clean Mo(110) vs. a-Si<sub>3</sub>N<sub>4</sub> bearing 4.3 NH<sub>2</sub>/nm² and 4.3 NH/nm², initial uptake of MoCl5 after the inhibitor pyridine (100 Pa; a full layer wherever it stays), p<sub>precursor</sub> = 10 Pa / transition-state theory on optB88-vdW//r2SCAN+rVV10 (no better than guessing on published processes) (remark: r2SCAN+rVV10 missed its lab check on sticking probabilities; first steps on ideal surfaces, not a film's selectivity; one patch of a glass that a learned potential made; the limits are for a further step that takes 1 s or no time; the slab has a lower form; this approach missed its lab check on selectivity; uptake on Mo(110) may be too high; uptake on Si3N4 may be too high) / lower limit of log10 of the uptake rate on Mo(110) over that on Si3N4 (400 °C) -6.6 / lower limit of log10 of the uptake rate on Mo(110) over that on Si3N4 (550 °C) -8.3 / upper limit of log10 of the uptake rate on Mo(110) over that on Si3N4 (400 °C) 0.0 / upper limit of log10 of the uptake rate on Mo(110) over that on Si3N4 (550 °C) 0.4